When gaseous AlH2(SiMe3) (name: dihydrido(trimethylsilyl)aluminium) is calculated with binary-encounter-Bethe (BEB) theory on G0W0 levels//ωB97X-D3(BJ) (remark: not checked against measurements), the total ionisation cross section σ_ion for 10 eV electrons is 0.217 Å², the total ionisation cross section σ_ion for 12 eV electrons is 1.08 Å², the total ionisation cross section σ_ion for 15 eV electrons is 3.24 Å², the total ionisation cross section σ_ion for 20 eV electrons is 7.84 Å², the total ionisation cross section σ_ion for 30 eV electrons is 13.6 Å² and the total ionisation cross section σ_ion for 50 eV electrons is 17.4 Å².
When La,Gd-codoped m-Hf₀.₅Zr₀.₅O₂ (P21/c), 6.25% La and 6.25% Gd per cation site, compensating V_O on 3.12% of O sites (σ = 0, single SQS configuration, Hf₁₄Zr₁₄La₂Gd₂O₆₂) is calculated with DFT-LDA (remark: not checked against measurements), the shortest lattice parameter of the pseudocubic cell is 5.112 Å, the bpc (apc ≤ bpc ≤ cpc) is 5.202 Å and the maximum pseudocubic lattice parameter is 5.255 Å.
We ran hybrid DFT (HSE06) on an N-vacancy–2F complex near the interface of a Si₃N₄ overlayer on the polar GaN faces (1.4 Å into the GaN from its (0001) gallium-face interface with Si₃N₄ (interface 1)) (remark: one site in one model; the defect moves or rebonds away from this site) and found that its spin-only total magnetic moment of the supercell, charge state -1 is 0.00 μB.
When Al(CH₃)₂Cl adsorbed on the Al-terminated Ni₂Al₃(10-11) surface is calculated with detailed balance with unit sticking on RPBE//rev-vdW-DF2 (remark: the same calculation in rev-vdW-DF2 missed its lab check on binding energies), the log10 of the thermal desorption rate constant k_des in s⁻¹ at 200 °C is 8.6, the log10 of the thermal desorption rate constant k_des in s⁻¹ at 300 °C is 10.2 and the log10 of the thermal desorption rate constant k_des in s⁻¹ at 400 °C is 11.3.